Simulation summary

compound & space group & method & result \\
\hline
MgZr$_2$C & R3m & PBEsol & direction-averaged ρλ 17.62 10⁻¹⁶ Ω m²; in-plane ρλ product 15.02 10⁻¹⁶ Ω m²; bulk resistivity × MFP, c direction 26.97 10⁻¹⁶ Ω m²; VRH Poisson's ratio 0.376 \\
ScZrP$_2$ & R-3m & PBEsol & direction-averaged ρλ 12.83 10⁻¹⁶ Ω m²; in-plane ρλ product 12.50 10⁻¹⁶ Ω m²; bulk resistivity × MFP, c direction 13.54 10⁻¹⁶ Ω m²; VRH Poisson's ratio 0.245; v$_L$ (polycrystal) 7.029 km/s; speed of sound (shear waves, polycrystal) 4.085 km/s \\
Ti$_2$HfZn & I4/mmm & PBEsol & direction-averaged ρλ 23.99 10⁻¹⁶ Ω m²; in-plane ρλ product 22.18 10⁻¹⁶ Ω m²; bulk resistivity × MFP, c direction 28.66 10⁻¹⁶ Ω m²; VRH Poisson's ratio 0.307; v$_L$ (polycrystal) 4.679 km/s; speed of sound (shear waves, polycrystal) 2.471 km/s \\
ScZrAuZn & P4mm & PBEsol & direction-averaged ρλ 13.90 10⁻¹⁶ Ω m²; in-plane ρλ product 12.47 10⁻¹⁶ Ω m²; bulk resistivity × MFP, c direction 18.06 10⁻¹⁶ Ω m²; VRH Poisson's ratio 0.383; v$_L$ (polycrystal) 4.109 km/s; speed of sound (shear waves, polycrystal) 1.791 km/s \\
TiPd$_2$Sn & I4/mmm & r2SCAN & direction-averaged ρλ 18.48 10⁻¹⁶ Ω m²; in-plane ρλ product 18.98 10⁻¹⁶ Ω m²; bulk resistivity × MFP, c direction 17.55 10⁻¹⁶ Ω m²; VRH Poisson's ratio 0.418; v$_L$ (polycrystal) 4.552 km/s; speed of sound (shear waves, polycrystal) 1.704 km/s \\
La$_2$BCl & R-3m & PBEsol & direction-averaged ρλ 33.28 10⁻¹⁶ Ω m²; in-plane ρλ product 29.16 10⁻¹⁶ Ω m²; bulk resistivity × MFP, c direction 46.39 10⁻¹⁶ Ω m²; VRH Poisson's ratio 0.276; v$_L$ (polycrystal) 4.167 km/s; speed of sound (shear waves, polycrystal) 2.320 km/s \\
ScZrPSe & R3m & PBEsol & direction-averaged ρλ 45.71 10⁻¹⁶ Ω m²; in-plane ρλ product 37.52 10⁻¹⁶ Ω m²; bulk resistivity × MFP, c direction 81.12 10⁻¹⁶ Ω m²; VRH Poisson's ratio 0.265; v$_L$ (polycrystal) 5.942 km/s; speed of sound (shear waves, polycrystal) 3.361 km/s \\
PtPd$_2$Li & P4/mmm & PBEsol & direction-averaged ρλ 7.982 10⁻¹⁶ Ω m²; in-plane ρλ product 8.518 10⁻¹⁶ Ω m²; bulk resistivity × MFP, c direction 7.088 10⁻¹⁶ Ω m²; VRH Poisson's ratio 0.326; v$_L$ (polycrystal) 4.522 km/s; speed of sound (shear waves, polycrystal) 2.298 km/s \\